First-principles data

Calculations on a neutral lanthanum vacancy (V_La) in RhLaGe₂ (Cmcm) (32-atom simulation cell) with PBEsol yield a density of states within about 0.4 eV of the Fermi level of 0.552 states/eV per atom.
Calculations on a neutral zirconium-on-iodine antisite defect (Zr_I) (3-fold site) in Zr₆BI₁₂ (R-3) (38-atom simulation cell) with LDA yield a density of states within about 0.4 eV of the Fermi level of 0.354 states/eV per atom.
Calculations on Mg5LaAg4 (P4/mmm) with r²SCAN yield a density of states within about 0.4 eV of the Fermi level of 0.426 states/eV per atom.
With r²SCAN, we obtain for a neutral oxygen vacancy (V_O) (site 4 of 8) in Ta₂AlLaO₈ (Cm) (48-atom simulation cell) a computed widest gap near the Fermi level of 2.683 eV and a computed gap between filled and empty levels of 0.443 eV.
Calculations on a neutral silicon vacancy (V_Si) in a sheet of SiAsS (36-atom supercell, referenced to the pure elements) with HSE06 yield a formation energy of 4.02 eV.
With r²SCAN, we obtain for a tin atom occupying a phosphorus lattice site (Sn_P) (site 1 of 2) in ordered GaP₀.₆Sb₀.₄ (Imm2) (substitution level 1/9) a lattice constant a of 4.067 Å, a lattice constant b of 20.41 Å, a lattice constant c of 5.761 Å, a mean distance from the doped site to its 4 nearest neighbours of 2.576 Å and a change in volume per atom of 2.346 %.
Calculations on CuIn (P6/mmm) with BEEF-vdW yield a density of states within about 0.2 eV of the Fermi level of 0.338 states/eV per atom.
With r²SCAN, we obtain for a neutral selenium vacancy (V_Se) in Ge₄SSeTe₂ (R3m) (32-atom supercell, referenced to the pure elements) a formation energy of 1.45 eV.